First-principles data

[GLLB-SC] Pb2Cd2SSe3 (Cm), at 4.5 GPa: hole mass (harmonic mean over directions) = 0.497 m_e
[hybrid DFT (HSE06)] Ta8Ru3In (P4/mmm): energy of formation = -0.2 eV per atom
[hybrid DFT (HSE06)] BaCaV2O7 (C2): calculated smallest direct gap = 5.202 eV, shear modulus (Hill average) = 24.71 GPa, Young's modulus (Hill average) = 65.85 GPa, Poisson's ratio (Hill average) = 0.333, longitudinal speed of sound in a polycrystal = 5.219 km/s, transverse speed of sound in a polycrystal = 2.614 km/s
[SCAN] AgPt4Zn3 (I4/mmm) (remark: doubtful: it includes the strain energy of another functional's geometry): energy of formation = -0.5 eV per atom
[MACE-MPA-0 (machine-learned potential)] CoPtTi2Si4 (Pm) (remark: doubtful: it relaxed to a cell whose proportions differ from the given one's by over 8%): volume = 14 Å³ per atom
[SOGGA] Pt5Cu2Al7 (Cmmm), -0.8% biaxial strain in the (001) plane (remark: doubtful): energy relative to the unstrained cell = 1.112 meV/atom
[DFT-PBEsol] MoFe4Au (F-43m) (remark: doubtful): net moment = 1.0 μB per atom
[DFT-PBEsol] CaFeOTe (P21/m), +1% biaxial strain in the (001) plane: largest spin moment on one atom = 3.126 μB, energy relative to the unstrained cell = 1.413 meV/atom, mean in-plane stress, positive in tension = 1.258 GPa
[PET-MAD-S 1.6 (machine-learned potential)] TiMoCN (R3m) (remark: without LO-TO splitting): top optical phonon = 653 cm⁻¹
[PET-OMat-S (machine-learned potential)] MgCd2HgS4 (P3m1), on the lattice of MgCd2HgSe4: bulk modulus = 26 GPa
[PET-OMat-S (machine-learned potential)] UVC2 (Pnma), +1.5% uniaxial strain along [001]: energy relative to the unstrained cell = 2.575 meV/atom, uniaxial stress, positive in tension = 4.761 GPa
[PET-OMAD-S (machine-learned potential)] Sb4Se3 (R-3m): shear modulus (Hill average) = 16.98 GPa, Young's modulus (Hill average) = 44.45 GPa, elastic constant C11 = 68.49 GPa, elastic constant C12 = 26.19 GPa, elastic constant C13 = 31.88 GPa, elastic constant C33 = 41.43 GPa
[DFT-PBEsol] V5Ge3 (P6_3/mcm), +1.5% biaxial strain in the (0001) plane: density of states within about 0.4 eV of the Fermi level = 1.011 states/eV per atom, spin polarisation near the Fermi level = 1.75 %, largest spin moment on one atom = 0.234 μB, energy relative to the unstrained cell = 8.222 meV/atom, mean in-plane stress, positive in tension = 6.166 GPa
[DFT-PBEsol] Tl6WO12 (R-3): volume = 14 Å³ per atom
[SCAN+rVV10] BaPtIrSi2 (I-4m2): density of states within about 0.2 eV of the Fermi level = 0.339 states/eV per atom
[SevenNet-0 (machine-learned potential)] CaPdAu (Imma): bulk modulus = 96 GPa
[DFT (r2SCAN)] Ba5As3 (P6_3/mcm), +3% biaxial strain in the (0001) plane: density of states within about 0.4 eV of the Fermi level = 0.417 states/eV per atom, mean in-plane stress, positive in tension = 2.031 GPa
[DFT (r2SCAN)] Cs2PbTe2 (Ibam), +1.2% biaxial strain in the (001) plane: energy relative to the unstrained cell = 1.092 meV/atom, mean in-plane stress, positive in tension = 0.301 GPa
[hybrid DFT (HSE06)] SrCu2Se4 (I4_1/a), +3.6% biaxial strain in the (001) plane: calculated band gap = 0.0 eV
[hybrid DFT (HSE06)] Mn2PtPdNi2 (P4/mmm), at 6 GPa: density of states within about 0.2 eV of the Fermi level = 0.329 states/eV per atom, spin polarisation near the Fermi level = -34.96 %, largest spin moment on one atom = 4.055 μB
[SevenNet-l3i5 (machine-learned potential)] LiAg6Al (P4/mmm): shear modulus (Hill average) = 21.77 GPa, Young's modulus (Hill average) = 60.03 GPa, elastic constant C11 = 122.8 GPa, elastic constant C12 = 56.86 GPa, elastic constant C13 = 70.15 GPa, elastic constant C33 = 102.9 GPa
[DFT (r2SCAN)] Na3Mn2BiO6 (C2): largest spin moment on one atom = 3.665 μB
[DFT (r2SCAN)] Ca2HgO3 (P-3m1): energy of formation = -2.3 eV per atom
[DFT-PBEsol] Mn6NiBi2 (P-62m) (remark: doubtful): net moment = 0.0 μB per atom